DFT results

stannite-type Cu2FeGeSe4; r2SCAN; bulk modulus B 68 GPa
Cr2Te4O11 in P2_1/c; r²SCAN+U; bulk modulus B 59 GPa
L21 Cu2MnIn; r2SCAN; bulk modulus B 112 GPa
Re-Ni compound Re3Ni in Pm-3m; r2SCAN; bulk modulus B 356 GPa
HfTi2O (hafnium titanium oxide) in Cmmm; r²SCAN+rVV10; bulk modulus B 164 GPa
LaCu11Al in C2/m; r2SCAN; bulk modulus B 123 GPa
In4GeSb4 in I4/m; r²SCAN+rVV10; bulk modulus B 36 GPa
HfW17Se36 in P-6m2; r²SCAN+rVV10; bulk modulus B 52 GPa
Sb10Se3 in R-3m; r²SCAN+rVV10; bulk modulus B 38 GPa
TlNi2S2 in I4/mmm; r2SCAN; bulk modulus B 52 GPa
La3GaO (lanthanum gallium oxide) in Pm-3m; r²SCAN+rVV10; bulk modulus B 75 GPa
KGeON in Pca2_1; r²SCAN+rVV10; bulk modulus B 87 GPa
NiMn31N32 (nickel manganese nitride) in I4/mmm; r2SCAN; bulk modulus B 207 GPa
Ti3SiN in Cmcm; r²SCAN+rVV10; bulk modulus B 192 GPa
Na3Ir4Ge4 (sodium iridium germanide) in I-43m; PBEsol; bulk modulus B 117 GPa
SrCuSeF in P4/nmm; r2SCAN; bulk modulus B 66 GPa